First-principles data

| crystal | symmetry | theory | result | experiment |
|---|---|---|---|---|
| kesterite Ag2ZnSiS4 | - | HSE06 hybrid DFT | calculated smallest direct band-gap energy E_g,dir 3.02 eV | Ag2ZnSiS4 (monoclinic, Pc): band gap = 3.28 eV (direct) |
| (121) LaGaTcO5 surface | Pbam | r2SCAN meta-GGA | E_surf 1.4 J m⁻² | - |